First-principles data

## Pb7PdZr8O24 (Cm)
B3LYP results
theoretical Eg: 2.8 eV

## monoclinic CdAl₄As₄S (Cm)
HSE06 hybrid DFT results
theoretical Eg: 2.4 eV

## orthorhombic Ca₃Pd₂Ga₉ (Immm)
r2SCAN meta-GGA results
theoretical Eg: 0.0 eV

## GeAs4Se7 (P-3m1)
HSE06 hybrid DFT results
theoretical Eg: 0.6 eV

## monoclinic In₃AsSe₃ (Cm)
DD-RSH-CAM with spin-orbit coupling results
theoretical Eg: 1.1 eV

## rhombohedral MgCN₂ (R3̄m)
evGW0 results
theoretical Eg: 7.0 eV

## tetragonal Y₂PbO (P4/nmm)
HSE06 hybrid DFT results
theoretical Eg: 0.0 eV

## rhombohedral MgTiN₂ (R32)
HSE06 hybrid DFT results
theoretical Eg: 1.5 eV

## monoclinic Bi₇TiSb₂₄Se₄₈ (Cm)
HSE06 hybrid DFT results
theoretical Eg: 0.9 eV

## tetragonal Fe₃CoAl₄ (P4/mmm)
r2SCAN meta-GGA results
theoretical Eg: 0.0 eV

## monoclinic HgZn₂Te₃ (Cc)
r²SCAN+rVV10 results
theoretical Eg: 1.0 eV

## monoclinic ScIn₂S₄ (C2/m)
HSE06 hybrid DFT results
theoretical Eg: 2.5 eV

## 2H-TaS2 (P63/mmc), no spin
r²SCAN+D4 results
theoretical Eg: 0.0 eV

## stannite Cu₂ZnGeS₄
DD-r²SCANH with spin-orbit coupling results
theoretical Eg: 1.7 eV
experiment: band gap = 2.25 eV (stannite, 300 K, direct)

## triclinic La₁₇Bi₆ScO₃₆ (P1)
r²SCANh results
theoretical Eg: 3.8 eV

## triclinic Bi₇AuAs₈S₂₄ (P1)
HSE06 hybrid DFT results
theoretical Eg: 0.9 eV

## monoclinic Dy₅SiS₅ (C2/m)
r2SCAN meta-GGA results
remark: 4f levels left out
theoretical Eg: 0.0 eV

## PbMg8Cd7O16 (P-1)
DD-RSH-CAM with spin-orbit coupling results
theoretical Eg: 3.1 eV

## RbLiS (P4/nmm)
HSE06 hybrid DFT results
theoretical Eg: 4.0 eV

## tetragonal Mg₂AgIn (P4/mmm)
r2SCAN meta-GGA results
theoretical Eg: 0.0 eV

## sulvanite-type Cu₃VTe₄
r2SCAN meta-GGA results
theoretical Eg: 0.8 eV

## triclinic MnZr₇O₁₆ (P1)
r2SCAN meta-GGA results
theoretical Eg: 2.3 eV

## triclinic Ga₈Al₈As₈P₇N (P1)
HSEsol results
theoretical Eg: 1.5 eV

## Zr15VSi16 (Cm)
r2SCAN meta-GGA results
theoretical Eg: 0.0 eV

## orthorhombic InVO₄ (Cmcm)
G0W0 with spin-orbit coupling results
theoretical Eg: 5.4 eV

## triclinic Y₁₆C₇BiS₈ (P1̄)
HSE06 hybrid DFT results
theoretical Eg: 0.0 eV

## chalcopyrite AgAlS₂
G0W0 with spin-orbit coupling results
theoretical Eg: 3.4 eV
experiment: band gap = 3.13 eV (chalcopyrite)

## orthorhombic RbCd₂Cl₅ (Cmcm)
HSE06 hybrid DFT results
theoretical Eg: 4.9 eV

## tetragonal TbRh₂Ge₂ (I4/mmm)
r2SCAN meta-GGA results
remark: 4f levels left out
theoretical Eg: 0.0 eV

## orthorhombic CuCdAsO₄ (Cmcm)
HSE06 hybrid DFT results
theoretical Eg: 1.1 eV

## Ba3Sn2 (P4/mbm)
r²SCAN+rVV10 results
theoretical Eg: 0.0 eV

## rhombohedral Pb₃GeI₈ (R3̄m)
G0W0 with spin-orbit coupling results
theoretical Eg: 2.6 eV